DFT results

crystal  space group  case  functional  remark  result
gas-phase oxygen atom transfer reaction WOF4 + CO → WF4 + CO2  -  -  transition-state theory with Eckart tunneling on ωB97M-V//ωB97X-D3(BJ)  this method missed its lab check on rates; part of the path wasn't followed, so the barrier may be higher; a far lower saddle may exist  log10 of the rate constant in cm³ molecule⁻¹ s⁻¹ (100 °C, high-pressure limit) -38.6; log10 of the rate constant in cm³ molecule⁻¹ s⁻¹ (200 °C, high-pressure limit) -33.3; log10 of the rate constant in cm³ molecule⁻¹ s⁻¹ (300 °C, high-pressure limit) -29.8; log10 of the rate constant in cm³ molecule⁻¹ s⁻¹ (400 °C, high-pressure limit) -27.4
bare monoclinic-phase HfO2 (-111) substrate  -  surface Hf atom (bonded to 6 O, and to F of the adsorbate; 1.3 Å below the adsorbate-free surface's top heavy atom; one of 2 alike) beside intact adsorbed WF6, coverage = 0.76/nm2  r2SCAN+rVV10  at best metastable, as a reacted form is lower  shortest bond length Hf-O 2.09 Å; longest bond length Hf-O 2.21 Å; bond length Hf-F (to the adsorbate) 2.12 Å
PtAl2  Fm-3m  Cl interstitial migration, highest saddle point for 3D diffusion, Cl coordinated by 2 Al and 2 Pt, host Al displaced from lattice sites  r²SCAN  rough, from a coarse k-mesh  relaxation volume 24.0 Å³
a-Ga2O3  -  O atom (bonded to 4 Ga; 3.40 Å from the defect) at interstitial H (charge +1; as a hydroxyl; nearest metals Ga at 2.3 Å, Ga at 2.6 Å, Ga at 2.7 Å, Ga at 2.8 Å and Ga at 2.9 Å)  HSE06 on r2SCAN geometries  such values missed their lab check; a learned potential made the glass; includes a lasting rearrangement of the glass  quadrupole coupling C_Q of ¹⁷O 2.19 MHz
hydroxylated (101) face of α-cristobalite (SiO2) bearing 4.9 Q³ silanols per nm²  -  etch step (*O)TiF3 + HF(g) → *OH + TiF4(g) (HF breaking the last Ti-O back bond; once the site has reacted with 2 HF; Ti in place of the reacting Si atom; the site also has a dative bond to *OH), 1.63 nm² surface cell  r2SCAN+rVV10  -  zero-point correction to the activation barrier (from the adsorbed state) -0.05 eV; zero-point correction to the transition-state energy (relative to the separated reactants) 0.04 eV; zero-point correction to the adsorption energy before reaction 0.08 eV; zero-point correction to the reaction energy (from the separated reactants to the separated products) 0.03 eV
second transition state in the aqueous cleavage of the Si-O bond of Si(OH)3-OSi(OH)3 (a cluster model of SiO2) by water (helped by F⁻)  -  3 further explicit waters, etchant at 1 mol/L, associative path; at this point: Si-O breaks and H transfer  ωB97M-V/SMD//B3LYP-D4  -  Si-O Wiberg bond order (bond to the leaving group) 0.40; intrinsic atomic orbital charge on the central Si 1.88 e; intrinsic atomic orbital charge on the leaving O -0.92 e
one adsorbed Cl atom on an Cu(111) substrate  -  -  r2SCAN+rVV10  -  distance to the nearest Cu atom (at its lowest site) 2.36 Å; height above the clean surface's outermost atom (at its lowest site) 1.88 Å; Bader charge (at its lowest site) -0.55 e; magnitude of its Hirshfeld spin moment (at its lowest site) 0.00 μB; energy in the hcp hollow less that in the fcc hollow 0.002 eV
(0001) surface of β-Si3N4 with NH2 and NH coverages of 6.0 and 6.0 nm⁻²  -  surface N atom (bonded to H and Si, and to Si of the adsorbate; donating an H bond to N; 0.1 Å below the adsorbate-free surface's top heavy atom) beside the adsorbed product of the step N-H* + SiCl4 → N-SiCl3* + HCl, coverage = 0.67/nm2  PBEsol ΔSCF on r2SCAN+rVV10 geometries  its lab check passed, but had no case like this; the product may have lower forms  core-level N 1s binding energy (from the vacuum level of the adsorbate-free surface, calibrated to one measured line) 401.75 eV; core-level N 1s binding-energy shift (relative to the substrate's own line) 1.20 eV
N + Ti system (two neutral atoms in free space)  -  lowest electronic state found, positive when Ti carries the partial positive charge  scalar-relativistic r2SCAN  -  dipole moment (0.1 Å apart) 2.35 D; dipole moment (0.125 Å apart) 4.37 D; dipole moment (0.15 Å apart) 4.20 D; dipole moment (0.2 Å apart) 3.75 D; dipole moment (0.25 Å apart) 3.13 D; dipole moment (0.3 Å apart) 2.23 D
amorphous InGaZnO4 of low density (5.24 g/cm³)  -  O atom (bonded to 1 In and 2 Ga at 1.82 to 2.26 Å), defect-free, quenched sample 6  r²SCAN  such values missed their lab check; a learned potential made the glass  quadrupole coupling C_Q of ¹⁷O 5.67 MHz; field-gradient asymmetry η 0.55
transfer of one N(CH3)2 ligand from adsorbed Al(N(CH3)2)2 to the Al/Co-terminated CoAl(110) surface to leave adsorbed Al(N(CH3)2)  -  -  optB88-vdW//rev-vdW-DF2  this method puts whole depositions too far uphill  reaction energy (each species adsorbed separately) 0.17 eV
amorphous InGaZnO_x (In/Ga/Zn molar ratio 1/3/2)  -  In atom (neighbours O at 2.18, 2.19, 2.20, 2.21, 2.24 and 2.31 Å; nearest metal In at 3.27 Å; 4.57 Å from the defect) at an O vacancy holding two H (charge +1; as one H on metal and a hydroxyl; the missing O was bonded to 2 Ga and 2 Zn; nearest metals Zn at 1.7 Å, Ga at 1.9 Å, Ga at 2.3 Å, Zn at 2.5 Å and Ga at 3.4 Å)  HSE06 on r2SCAN geometries  a learned potential made the glass; it may ionize in a larger cell; this form is never the stable one in HSE06  net s spin on the atom (in its PAW sphere) 0.009 electrons; net p spin on the atom (in its PAW sphere) 0.003 electrons; net d spin on the atom (in its PAW sphere) 0.001 electrons
gaseous BCl(OH)2  -  name: chlorodihydroxyborane  PBE0-D3(BJ)//ωB97X-D3(BJ)  not checked against measurements  vertical ionization energy 11.89 eV; adiabatic ionization energy 11.33 eV
free-standing (001) slab of monoclinic (P21/c) ZrO2 with 6 cation layers  -  NH groups replacing surface oxygen one for one, 1 per 27 Å² on each face  one-shot HSE06 on r2SCAN+rVV10 orbitals and geometries  not checked against measurements  surface energy (mean of both faces, relative to the crystal and free NH3 and H2O at 0 K) 2.13 J/m²; energy relative to the bulk monoclinic (P21/c) phase and free NH3 and H2O at 0 K 595.0 meV per cation; energy change from the bare film (per O replaced by NH, taking up NH3 and giving off H2O, negative if favorable) 1.097 eV
Mo(PF3)6(g) + 2 O3(g) → Mo(s) + 6 POF3(g)  -  -  rev-vdW-DF2  this method missed its lab check, putting depositions too far uphill  electronic reaction energy -16.19 eV; reaction free energy with each gas at 1 bar (200 °C) -18.20 eV; reaction free energy with each gas at 1 bar (300 °C) -18.61 eV; reaction free energy with each gas at 1 bar (400 °C) -19.00 eV
PhSH adsorbed on bare W(110)  -  molecular adsorbate, areal density 0.88 nm⁻²  rev-vdW-DF2  the same calculation in r2SCAN+rVV10 missed its lab check; at best metastable, as a reacted form is lower in r2SCAN+rVV10  adsorption energy (negative if bound) -3.39 eV
Pca2_1 Hf0.5Zr0.5O2 (001) slab in vacuum (6 cation layers)  -  polar axis c, Hf and Zr in alternate planes, with 1 × (O replaced by NH) on each face per 26 Å² cell, faces named by its polarization as cut  r2SCAN+rVV10  not checked against measurements  energy of the crystal that it was cut from relative to the bulk monoclinic (P21/c) phase 39.3 meV per cation
short-circuited capacitor of (100)-oriented tetragonal Hf0.5Zr0.5O2 (space group P42/nmc) with (110)-oriented tungsten electrodes  -  8 cation planes thick, ordered alloy, clamped to the polar phase's lattice, pseudocubic indices, fourfold axis in the plane along the polar phase's long axis, bcc W strained to fit the film, abrupt single-domain model  PBEsol on r2SCAN+rVV10 geometries  not checked against measurements  out-of-plane electric field in the film (magnitude) 0.1 MV/cm
a-GaZnO (Ga:Zn = 2:1)  -  O vacancy (charge +1; the missing O was bonded to 2 Ga and 1 Zn; nearest metals Ga at 1.6 Å, Zn at 2.0 Å, Ga at 2.5 Å, Zn at 2.9 Å and Ga at 3.1 Å)  HSE06 on r2SCAN geometries  not checked against measurements; a learned potential made the glass; this form is never the stable one in HSE06  standard deviation of the whole ESR pattern from In, Ga and H hyperfine splittings 101.1 mT; standard deviation of the whole ESR pattern from In, Ga and H hyperfine splittings (without the nucleus that adds most) 3.6 mT; participation ratio of the spin (as a share of a cell of about 170 atoms) 0.028
single Na atom on freestanding monolayer 1H-MoSe2 with an O_Se substitutional defect in the upper face  -  as adsorbed, bottom-side approach  r2SCAN+rVV10  the spin state depends on the k-mesh  Hirshfeld moment of Na 0.00 μB; net spin moment 1 μB
ion-pair production in the gas phase (e + BHCl2 → BHCl⁺ + Cl⁻ + e)  -  -  CCSD(T)//ωB97X-D3(BJ)  not checked against measurements  thermochemical threshold energy at 0 K 9.19 eV
the gas-phase dissociation Sn(tBu)⁻ → Sn + tBu⁻  -  -  ωB97M-V//ωB97X-D3(BJ)  not checked against measurements; an atom's spin-orbit lowering may be too small  dissociation energy at 0 K 2.90 eV
step in which adsorbed TiI4 and adsorbed H react to give adsorbed TiI3 and adsorbed HI on N/Ti-terminated TiN(100)  -  -  RPBE//rev-vdW-DF2  this method puts whole depositions too far uphill; an adsorbed state has a lower form, perhaps behind a barrier  reaction energy (each species adsorbed separately) 0.39 eV
Cl + V system (two neutral atoms in free space)  -  lowest electronic state found, head-on collision, vs. center-of-mass energy  scalar-relativistic CCSD(T)  not checked against measurements; less sure, as one determinant describes the pair poorly  distance of closest approach (at 1 eV) 1.636 Å; distance of closest approach (at 3 eV) 1.566 Å; distance of closest approach (at 10 eV) 1.410 Å; distance of closest approach (at 1000 eV) 0.4685 Å